α-cristobalite SiO2(101) with 4.9 single silanols per nm², etch step (*O)3Zr(OH) + HF(g) → (*O)3ZrF + H2O(g) (HF replacing OH; Zr in place of the reacting Si atom), 1.63 nm² cell / HSE06-D3(BJ)//r²SCAN+rVV10 / calculated Eg of the thin slab before reaction, surface states included 7.52 eV / HOMO level of the slab before the etch step (E_vac = 0) -9.06 eV / position of the slab's lowest empty level prior to reaction, with the vacuum level set to zero -1.54 eV / calculated Eg (thin slab with surface states, after the step, any gaseous product desorbed) 7.65 eV / top of the slab's occupied states relative to vacuum at the end of the step, with any evolved gas removed -9.10 eV / lowest unoccupied energy level of the slab relative to vacuum after the reaction step and removal of any gaseous product -1.46 eV
H-covered Si(111) with one adatom bound to each topmost Si, etch step (*Si)GeH(OH)2 + HF(g) + H2O(g) → *SiH + GeHF(OH)2(g) + H2O(g) (HF breaking the last Ge-Si back bond, with H2O as the proton's relay), 1.15 nm² surface cell / r²SCAN+rVV10 (remark: its k-points omit Γ, so the gap may be too wide) / calculated Eg of the thin slab before reaction, surface states included 1.43 eV / calculated Eg (thin slab with surface states, after the step, any gaseous product desorbed) 1.43 eV
amorphous Si3N4 substrate covered with NH2 at 4.3 per nm² and NH at 4.3 per nm², etch step (*N)2SiF2 + H2O(g) → (*N)SiF2(OH) + *NH (H2O breaking the Si-N back bond; once the site has reacted with 1 HF; the site also has a dative bond to *NH), at the Si that starts bonded to F at 1.64, F at 1.68, N at 1.86, N at 1.96 and N at 1.97 Å, whose 1.96 Å bond breaks, 1.16 nm² cell / HSE06-D3(BJ)//r²SCAN+rVV10 (remark: one patch of a glass that a learned potential made; one site of one small amorphous model; the surface is metastable, as it has a lower form) / calculated Eg of the thin slab before reaction, surface states included 4.63 eV / HOMO level of the slab before the etch step (E_vac = 0) -5.87 eV / position of the slab's lowest empty level prior to reaction, with the vacuum level set to zero -1.24 eV